DFT results

| Formula | Symmetry | Case | Method | Calculated energy gap [eV] | experiment |
|---|---|---|---|---|---|
| Ru$_{3}$Ni$_{5}$ | Cmmm, no. 65 | - | SCAN | 0.0 | - |
| Ni$_{3}$AgCu$_{2}$Al$_{2}$ | Pmmm, no. 47 | - | r²SCAN | 0.0 | - |
| TiNb$_{2}$Pb | P4$_{2}$/mmc, no. 131 | - | HISS | 0.0 | - |
| defect chalcopyrite HgIn$_{2}$Te$_{4}$ | I-4, no. 82 | - | HSE06@PBE | 1.2 | band gap = 0.86 eV (defect chalcopyrite (uncertain), 298 K) |
| MgCdHg2Te4 | R3m | - | HSE06 | 0.7 | - |
| HfAgGe$_{2}$ | P4/nmm, no. 129 | - | LAK | 0.0 | - |
| ScInAlN$_{3}$ | P3m1, no. 156 | +2.4% uniaxial strain parallel to [0001] | PBEsol | 0.9 | - |
| Co2Ni3 | C2/m | - | PBEsol+SOC | 0.0 | - |
| Zn3SSe2 | P3m1 | - | HSE06 | 2.6 | - |
| BaSrCdLaTe$_{4}$ | Imma, no. 74 | ordered Imma structure with 50% unlike-atom pairs | HSEsol | 0.0 | - |
| CuScSeTe | R3m | on the lattice of CuGaSeTe | HSE06 | 0.4 | - |
| Y$_{2}$Sc$_{2}$O | P4/mmm, no. 123 | external pressure of 2 GPa | r²SCAN | 0.0 | - |
| Ga$_{4}$TeSe$_{3}$ | R3m, no. 160 | - | rev-vdW-DF2 | 0.5 | - |
| CsPbCO$_{3}$H | P-6m2, no. 187 | external pressure of 3 GPa | r²SCAN | 1.3 | - |
| In$_{2}$Te$_{3}$ | I4$_{1}$md, no. 109 | - | vdW-DF2 | 0.8 | In2Te3 (α, F-43m): band gap = 1.1 eV (298 K) |
| chalcopyrite AgGaTe$_{2}$ | - | +1% uniaxial strain parallel to [110] | r²SCAN | 0.7 | unstrained AgGaTe2 (chalcopyrite, I-42d): band gap = 1.32 eV (direct) |